First-principles data

zincblende indium nitride
functional: GFN1-xTB (tight binding)
modulus of rigidity (Hill average): 30.82 GPa
VRH Young's modulus: 81.63 GPa
C11: 110.4 GPa
C12: 60.99 GPa
C44: 35.71 GPa
isotropic Poisson ratio (VRH): 0.324

TaNbC2 (P-6)
functional: PET-OMAD-S (machine-learned potential)
modulus of rigidity (Hill average): 124.4 GPa
VRH Young's modulus: 323.0 GPa
C11: 404.6 GPa
C12: 212.0 GPa
C13: 148.6 GPa
C33: 586.9 GPa

TiCoNiSi6 (P3m1)
functional: PET-OMat-S (machine-learned potential)
modulus of rigidity (Hill average): 64.44 GPa
VRH Young's modulus: 166.9 GPa
C11: 211.6 GPa
C12: 116.7 GPa
C13: 78.94 GPa
C33: 246.9 GPa

tetragonal LiSr$_2$CBr (P4/mmm, tetragonal)
functional: PET-OMAD-S (machine-learned potential)
modulus of rigidity (Hill average): 26.01 GPa
VRH Young's modulus: 60.93 GPa

rhombohedral ordered InAs$_{0.4}$Sb$_{0.6}$ (R3m, rhombohedral)
functional: PET-OMat-S (machine-learned potential)
modulus of rigidity (Hill average): 18.53 GPa
VRH Young's modulus: 48.11 GPa
C11: 68.62 GPa
C12: 28.51 GPa
C13: 21.47 GPa
C33: 78.22 GPa

monoclinic ordered In$_{0.5}$Ga$_{1.5}$O$_3$ (Cm, monoclinic)
functional: GGA-PBEsol
modulus of rigidity (Hill average): 51.69 GPa
VRH Young's modulus: 125.9 GPa
isotropic Poisson ratio (VRH): 0.218
polycrystalline longitudinal elastic wave velocity v$_l$: 4.889 km/s
aggregate shear-wave velocity V$_S$: 2.937 km/s

cubic Ce$_3$InO (Pm$\bar{3}$m, cubic)
functional: MACE-MPA-0 (machine-learned potential)
modulus of rigidity (Hill average): 35.77 GPa
VRH Young's modulus: 91.92 GPa
C11: 126.6 GPa
C12: 43.47 GPa
C44: 32.35 GPa
isotropic Poisson ratio (VRH): 0.285

tetragonal VNb$_2$MoSi$_8$ (P4/mmm, tetragonal)
functional: PET-OMat-S (machine-learned potential)
modulus of rigidity (Hill average): 120.1 GPa
VRH Young's modulus: 291.7 GPa
C11: 252.3 GPa
C12: 147.0 GPa
C13: 96.37 GPa
C33: 349.1 GPa

ZrO2 (Pca21)
functional: SevenNet-l3i5 (machine-learned potential)
modulus of rigidity (Hill average): 89.58 GPa
VRH Young's modulus: 232.6 GPa
energy relative to the P21/c phase: 23.79 meV atom⁻¹
isotropic Poisson ratio (VRH): 0.298
polycrystalline longitudinal elastic wave velocity v$_l$: 7.348 km/s
aggregate shear-wave velocity V$_S$: 3.939 km/s
experiment: ZrO2 (monoclinic, P21/c): shear modulus 96.3 GPa (polycrystal, 298 K); ZrO2 (phase not stated): Young's modulus 210 GPa (ceramic, sintered), Poisson's ratio 0.31 (ceramic, sintered), longitudinal speed of sound 7020 m/s (ceramic, sample density 5.70 g/cm3), transverse speed of sound 3660 m/s (ceramic, sample density 5.70 g/cm3)

tetragonal RuCoNiSi$_6$ (I4mm, tetragonal)
functional: PET-OMat-S (machine-learned potential)
modulus of rigidity (Hill average): 45.41 GPa
VRH Young's modulus: 123.7 GPa
C11: 195.9 GPa
C12: 105.4 GPa
C13: 138.0 GPa
C33: 198.8 GPa

orthorhombic HgBe$_2$S$_2$Se (Imm2, orthorhombic)
functional: SevenNet-0+D3(BJ) (machine-learned potential)
modulus of rigidity (Hill average): 29.87 GPa
VRH Young's modulus: 77.35 GPa
isotropic Poisson ratio (VRH): 0.295
polycrystalline longitudinal elastic wave velocity v$_l$: 4.279 km/s
aggregate shear-wave velocity V$_S$: 2.308 km/s
Debye characteristic temperature from elastic data: 293.5 K

rhombohedral Pb$_3$Sn$_2$S$_2$Se$_3$ (R$\bar{3}$m, rhombohedral)
functional: PET-MAD-S 1.6 (machine-learned potential)
modulus of rigidity (Hill average): 24.62 GPa
VRH Young's modulus: 63.57 GPa
C11: 82.12 GPa
C12: 29.62 GPa
C13: 40.48 GPa
C33: 71.21 GPa